Within r2SCAN+rVV10, a free-standing HfO₂ slab (parent phase: tetragonal P42/nmc, orientation: (112), cation layers: 8) (each surface loses 2 O per 36 Å² cell and gains 2 F per O lost, hkl referred to a 3.6 × 3.6 × 5.2 Å cell) (remark: not checked against measurements; it may have no barrier to the lower form; only metastable) is found to have an interlayer separation Δz between cation planes 7 and 8 (plane 1 on the higher-vacuum-level side) of 1.709 Å.